Calculated properties

formula & case & theory & remark & ⁶⁹Ga isotropic hyperfine coupling [MHz] & b(⁶⁹Ga) (axial hf term, A∥ = a + 2b) [MHz] \\
\hline
gallium nitride & V_N-Fe_Ga complex, charge +3, spin 5/2, about C3v symmetry, nucleus: Ga with 4 N at 1.94 to 1.96 Å, 4.11 Å from the atom with the most spin, mean of 3 alike & DD-PBE0 on HSE06 geometries & the isotropic part lacks core polarization & -0.52 & 0.26 \\